First-principles data

[PBEsol on HSE06 geometries] m-HfO2, tungsten-magnesium pair (WHf–MgHf), charge -2, spin 1, about C1 symmetry, nucleus: Hf with 7 O at 2.04 to 2.24 Å, 3.42 Å from the atom with the most spin (remark: hardly checked against measurements for such a metal; the isotropic part lacks core polarization): isotropic ¹⁷⁷Hf hyperfine coupling a = 6.50 MHz, axial ¹⁷⁷Hf hyperfine coupling b (A∥ = a + 2b) = 0.15 MHz
[r2SCAN on HSE06 geometries] ordered Hf0.5Zr0.5O2 (Pc), tungsten-lanthanum pair (WHf–LaZr), polar orthorhombic phase, Hf and Zr in alternate (001) planes, charge -1, spin 1, about C1 symmetry, nucleus: Hf with 7 O at 2.02 to 2.26 Å, 3.47 Å from the atom with the most spin (remark: hardly checked against measurements for such a metal; the isotropic part lacks core polarization): isotropic ¹⁷⁷Hf hyperfine coupling a = 5.50 MHz, axial ¹⁷⁷Hf hyperfine coupling b (A∥ = a + 2b) = 0.24 MHz